Simulation summary

Q: What does ωB97X-D3(BJ) give for gaseous SnH3(OMe)⁻ (doublet, anion of: trihydrido(methoxo)tin) (remark: the ion is at best metastable)?
A: The shortest Sn–H bond length (central atom to ligand) is 1.744 angstrom, the center-to-ligand d_max(Sn–H) is 1.855 angstrom, the internuclear separation R(Sn–O) is 2.163 angstrom, the min ∠H-Sn-H is 97 degrees, the maximum H–Sn–H valence angle is 105 degrees and the θ_min(H–Sn–O) is 91 degrees.